Calculated properties

We ran HISS on Os<sub>Si</sub> in β-silicon nitride (net spin moment: 1 μB for charge -1, 0 μB for charge -2, metastable defect configuration for charge -1) (remark: one charge is never the lowest (negative U); the spin is unsure; such values missed their lab check) and found that its ΔE<sub>rel</sub> at q = -1, initial geometry q = -2 is 0.84 eV, its S<sub>HR</sub> in charge state -1, from the geometry of charge state -2 is 22, its effective phonon frequency ħΩ for charge state -1 in the -1/-2 configuration coordinate diagram is 31 meV, its ΔE<sub>rel</sub> at q = -2, initial geometry q = -1 is 0.87 eV, its S<sub>HR</sub> in charge state -2, from the geometry of charge state -1 is 22 and its effective phonon frequency ħΩ for charge state -2 in the -1/-2 configuration coordinate diagram is 32 meV.
We ran ωB97M(2) with measured sublimation enthalpies and rev-vdW-DF2's formation energy of the solid on the reaction 3 Rh(acac)(CO)2(g) + 4/3 Si3H8(g) → Rh3Si4(s) + 3 CH3CCH(g) + 3 CH2CO(g) + 6 CO(g) + 23/6 H2(g) + 3 H2O(g) (acac: acetylacetonate) (remark: the same calculation in ωB97M-V missed its lab check) and found that its ΔH(298 K) of reaction is 4.59 eV.